Computed values

The (100) surface of CaPt2GeSi (P4/nmm) (10.6 Å film) was studied in HSE, where its density of states within about 0.2 eV of the Fermi level equals 0.289 states/eV per atom.
V12MoWMn2 (I4/mmm) was studied in PET-OMat-S (machine-learned potential), where its shear modulus (Hill average) equals 32.28 GPa, its Young's modulus (Hill average) equals 91.85 GPa, its highest zone-centre vibration of the computed cell equals 301.4 cm⁻¹, its energy of mixing from V6MoMn and V6WMn in the P4/mmm structure equals -0.187 meV/atom, its Poisson's ratio (Hill average) equals 0.423 and its longitudinal speed of sound in a polycrystal equals 5.557 km/s.
rhombohedral Zn4SiGe3O12 (R3) was studied in LC-ωPBE, where its computed band gap equals 9.8 eV.
monoclinic NbCuTe2 (P21/m) was studied in SevenNet-0 (machine-learned potential), where its energy of formation equals -0.4 eV per atom.
A neutral missing Ga atom in cubic Ca3GaN (Pm-3m) (relative to the pure elements, supercell of 35 atoms) was studied in PET-MAD-S 1.6 (machine-learned potential), where its defect formation energy equals 0.5 eV.
Within rVV10, a 2D slab of hexagonal AlB2N3 (P63/mcm) (5-layer) is found to have an ionization potential of 5.4 eV.
A neutral S vacancy in AgS2 (Pa-3) (24-atom cell) was studied in GGA-PBEsol, where its density of states within about 0.4 eV of the Fermi level equals 0.468 states/eV per atom.
A (110) slab of cubic TiVRuSn (F-43m) (6.7 Å thick) was studied in HSE12s, where its computed band gap equals 0.0 eV.
A Ru atom occupying a Lu lattice site in monoclinic LuVO4 (C2/c) (1 in every 4 substituted) was studied in vdW-DF-cx, where its net spin moment of the cell equals 1 μB and its largest spin moment on one atom equals 0.781 μB.
Within AM05, monoclinic Cd3Mg2ZnSe5Te (Cm) (remark: doubtful: it includes the strain energy of another functional's geometry) is found to have an energy of formation of -0.7 eV per atom.
Within r²SCAN, a (110) slab of tetragonal Zr4VN4 (I4/m) (9.8 Å thick) is found to have a work function of 2.5 eV.
WIr2Pd (P-6m2) (under +0.75% of biaxial strain in the (0001) plane) was studied in r²SCAN, where its density of states within about 0.4 eV of the Fermi level equals 0.695 states/eV per atom.
Within MACE-MPA-0 (machine-learned potential), orthorhombic RuIr5 (Cmmm) is found to have a volume of 14 Å³ per atom.
The (010) surface of Cs2SrPb2Se4 (C2/m) (8.6 Å film) was studied in GGA-PBEsol, where its surface energy equals 0.4 J/m².
A neutral missing Sr atom (site 1 of 2) in tetragonal Sr5Cu2O8 (I4/mmm) (relative to the pure elements, supercell of 45 atoms) was studied in GGA-PBEsol, where its defect formation energy equals 6.2 eV.
Within GGA-PBEsol, CaCo4In6 (I-42m) is found to have a density of states within about 0.4 eV of the Fermi level of 0.965 states/eV per atom, a spin polarisation near the Fermi level of -38.58 % and a largest spin moment on one atom of 0.803 μB.
Within HSE, neutral interstitial Li in cubic Fr2KAgF6 (Fm-3m) (30 atoms per supercell) (remark: doubtful: the average over energy may be far from the value at the Fermi level itself, and can even change the other way) is found to have a density of states within about 0.4 eV of the Fermi level of 0.265 states/eV per atom.
Within GGA-PBEsol, Ag2SiSTe2 (Cmc21) is found to have a hole mass (harmonic mean over directions) of 0.532 m_e.
Within r²SCAN, a neutral missing Pd atom (8-fold site) in rhombohedral Ti3Pd4 (R-3) (28 atoms per supercell) is found to have a density of states within about 0.4 eV of the Fermi level of 0.958 states/eV per atom.
monoclinic TaNb3As2P2 (Cm) was studied in PET-MAD-S 1.6 (machine-learned potential), where its volume equals 17 Å³ per atom.
Within r²SCAN, a (100) slab of tetragonal Pt2NiZn (I4/mmm) (9.7 Å thick) is found to have a surface energy of 2.0 J/m².
Within EAM (force field), Ag6Cu (R-3) is found to have a volume of 16 Å³ per atom.
Within BEEF-vdW, monoclinic SrCaO6 (C2) is found to have a computed band gap of 2.8 eV.
tetragonal Ti2IrRh5 (I4/mmm) was studied in WC (remark: doubtful: it includes the strain energy of another functional's geometry), where its energy of mixing from TiIr3 and TiRh3 in the Pm-3m structure equals -2.387 meV/atom.
Within BEEF-vdW, tetragonal Pt5Pd3 (P4/mmm) is found to have a density of states within about 0.2 eV of the Fermi level of 1.924 states/eV per atom.
Within r2SCAN+SOC, a neutral Cu vacancy (5-fold site) in Sr2MgCu3As4 (P-4m2) (40-atom cell) is found to have a density of states within about 0.4 eV of the Fermi level of 0.209 states/eV per atom.
monoclinic Ge2CSn3Si2 (Cm) was studied in r²SCAN, where its energy of mixing from Ge3Sn3Si2 and C3Sn3Si2 in the Cm structure equals 56.36 meV/atom.
Within HSE, a Bi atom occupying a Si lattice site in Cr3Si-type Nb3Si (6.25% Bi-doped) is found to have a density of states within about 0.4 eV of the Fermi level of 0.787 states/eV per atom.
Within HSE, Al substituting for Ga in GaSiTe4 (I-4) (1 in 8) is found to have a density of states within about 0.4 eV of the Fermi level of 0.555 states/eV per atom.
monoclinic Sn2Ge3 (C2/m) was studied in SG4, where its density of states within about 0.4 eV of the Fermi level equals 0.130 states/eV per atom.
A N atom occupying an O lattice site in cubic Ba2TiSnO6 (Fm-3m) (1 in every 24 substituted) was studied in r²SCAN, where its computed widest gap near the Fermi level equals 2.434 eV.
Within BLYP, a (101) slab of tetragonal YPdAs2 (P4/nmm) (11.1 Å thick) is found to have a work function of 4.2 eV.